At the r²SCAN level, Na₃OCl (space group Pm3̄m) (-2% biaxial strain in the (001) plane) shows a strain energy Es of 4.344 meV per atom and a mean in-plane normal stress in the tension-positive convention of -2.045 GPa.
According to PET-OMat-S+D3(BJ) (machine-learned potential), a sheet of InGaSSe (+1.5% biaxial strain in its plane) has a strain energy Es of 3.426 meV per atom and a mean normal membrane stress (tension positive) of 1.117 N/m.
At the optB88-vdW level, WTeMo2O12 (space group Cm) (-0.5% biaxial strain in the (001) plane) shows a strain energy Es of 0.726 meV per atom and a mean in-plane normal stress in the tension-positive convention of -1.649 GPa.
According to PET-MAD-S 1.6 (machine-learned potential), BaSrNiAsO₆ (space group F4̄3m) (+3% uniaxial strain along [001], other dimensions held) has a strain energy Es of 4.533 meV per atom and a uniaxial tensile stress (negative in compression) of 3.153 GPa.
At the PET-OMat-S (machine-learned potential) level, Ag₂ZnC₄N₄S₄ (space group C2/c) (+1.5% uniaxial strain along [100]) shows a strain energy Es of 0.310 meV per atom and a uniaxial tensile stress (negative in compression) of 0.331 GPa.
According to PBEsol, TaNb5N6 (space group Pmm2) (-1% biaxial strain in the (100) plane) has a strain energy Es of 5.258 meV per atom and a mean in-plane normal stress in the tension-positive convention of -7.571 GPa.
According to MACE-MPA-0 (machine-learned potential), anatase-type ZrO₂ (-2.25% uniaxial strain along [001]) has a strain energy Es of 2.974 meV per atom and a uniaxial tensile stress (negative in compression) of -2.854 GPa.
At the PET-OMAD-S (machine-learned potential) level, Ga₂AlN₃ (space group P3m1) (-1.2% biaxial strain in the (10-10) plane) shows a strain energy Es of 3.775 meV per atom and a mean in-plane normal stress in the tension-positive convention of -4.588 GPa.
At the BKS (force field) level, α-cristobalite SiO₂ (space group P4₁2₁2) (+1.2% uniaxial strain along [100]) shows a strain energy Es of 0.384 meV per atom and a uniaxial tensile stress (negative in compression) of 0.696 GPa.
According to MACE-MPA-0 (machine-learned potential), KLaTi2O6 (space group P4/mmm) (+3.6% shear strain between [100] and [001]) has a strain energy Es of 4.675 meV per atom and a shear stress component of 3.421 GPa.
At the PBE level, a sheet of BiSbSTe2 (+4.5% biaxial strain in its plane) shows a strain energy Es of 30.80 meV per atom and a mean normal membrane stress (tension positive) of 3.097 N/m.
According to MACE-MPA-0 (machine-learned potential), Fe₂Pt₃Ni₃ (space group C2/m) (+2% biaxial strain in the (001) plane, other dimensions held) has a strain energy Es of 14.76 meV per atom and a mean in-plane normal stress in the tension-positive convention of 8.453 GPa.
According to Stillinger-Weber (force field), an ultrathin sheet of MoSe₂ (+1% uniaxial strain along a shortest lattice vector, other dimensions held) has a strain energy Es of 1.074 meV per atom and a uniaxial stress as force per unit width (positive for tension) of 1.075 N/m.
According to CHGNet 0.3.0 (machine-learned potential), WTiO4 (space group P-421m) (+3% biaxial strain in the (001) plane) (remark: doubtful: it relaxed to a cell whose proportions differ from the given one's by over 8%) has a strain energy Es of 5.986 meV per atom and a mean in-plane normal stress in the tension-positive convention of 3.701 GPa.
According to MACE-MPA-0+D3(BJ) (machine-learned potential), atokite (Pd₃Sn) (+1% uniaxial strain along [111], other dimensions held) has a strain energy Es of 1.326 meV per atom and a uniaxial tensile stress (negative in compression) of 2.599 GPa.
According to PET-OMat-S (machine-learned potential), NiZnAl₂ (space group P2₁/m) (-1% biaxial strain in the (010) plane) has a strain energy Es of 1.644 meV per atom and a mean in-plane normal stress in the tension-positive convention of -1.740 GPa.
According to MEAM (force field), MnFeCo6 (space group P4/mmm) (+0.8% biaxial strain in the (110) plane) has a strain energy Es of 1.507 meV per atom and a mean in-plane normal stress in the tension-positive convention of 2.663 GPa.
At the PET-OMat-S (machine-learned potential) level, LaScAl₂O₆ (space group Imm2) (+0.5% uniaxial strain along [001]) shows a strain energy Es of 0.258 meV per atom and a uniaxial tensile stress (negative in compression) of 1.561 GPa.
According to MACE-MPA-0 (machine-learned potential), Si₂GeSn (space group P4̄m2) (-0.75% biaxial strain in the (001) plane) has a strain energy Es of 0.799 meV per atom and a mean in-plane normal stress in the tension-positive convention of -0.699 GPa.
At the PET-OMat-S (machine-learned potential) level, Pd₅CoSi₂Ge (space group Amm2) (-1% uniaxial strain along [100]) shows a strain energy Es of 0.334 meV per atom and a uniaxial tensile stress (negative in compression) of -0.765 GPa.
At the MACE-MPA-0 (machine-learned potential) level, ZrTiGe2Si2 (space group P2) (-0.5% biaxial strain in the (001) plane) shows a strain energy Es of 0.631 meV per atom and a mean in-plane normal stress in the tension-positive convention of -1.267 GPa.
At the PBE+D3(BJ) level, In₂CS (space group P3m1) (+2% biaxial strain in the (0001) plane, other dimensions held) shows a strain energy Es of 9.359 meV per atom and a mean in-plane normal stress in the tension-positive convention of 3.387 GPa.
According to WC, tetragonal BaTiO3 (space group P4mm) (-0.5% biaxial strain in the (100) plane) has a strain energy Es of 0.540 meV per atom and a mean in-plane normal stress in the tension-positive convention of -1.380 GPa.
According to CHGNet 0.3.0 (machine-learned potential), HgBa2Ca2Cu3O8 (space group P4/mmm) (+1.5% biaxial strain in the (100) plane, other dimensions held) has a strain energy Es of 2.933 meV per atom and a mean in-plane normal stress in the tension-positive convention of 1.860 GPa.